Computed values

Cs2Mn3S4 (Ibam) by r2SCAN meta-GGA => density 3.89 g/cm³, energy above competing phases -87 meV/atom, cohesive energy 3.87 eV/atom [experimental value: density 3.83 g/cm³ (orthorhombic, single crystal, pycnometry)]
hexagonal Laves phase WBe2 by r2SCAN meta-GGA => density 10.75 g/cm³, energy above competing phases -97 meV/atom, cohesive energy 5.51 eV/atom, states at Fermi level 0.31 per eV per atom [experimental value: density 10.744 g/cm³ (X-ray density)]
O8 Pb2 Ti3 (#12) by r2SCAN+U => density 6.28 g/cm³, energy above competing phases 22 meV/atom
Au1 Bi1 Ca1 (#186) by r2SCAN meta-GGA => density 9.43 g/cm³, energy above competing phases 48 meV/atom, cohesive energy 3.35 eV/atom, states at Fermi level 0.05 per eV per atom
Ba3 O7 Sc2 (#139) by r2SCAN meta-GGA => density 5.39 g/cm³, energy above competing phases 81 meV/atom, cohesive energy 5.86 eV/atom, states at Fermi level 0.63 per eV per atom
Ni2Ge3O8 (C2/m) by r2SCAN+U => density 5.79 g/cm³, energy above competing phases 78 meV/atom
K4Mg3H10 (I4/mmm) by r2SCAN+rVV10 => density 1.71 g/cm³, energy above competing phases 0 meV/atom, cohesive energy 2.29 eV/atom
In1 Ni3 (#221) by r2SCAN meta-GGA => density 9.55 g/cm³, energy above competing phases 71 meV/atom, cohesive energy 4.13 eV/atom, states at Fermi level 0.67 per eV per atom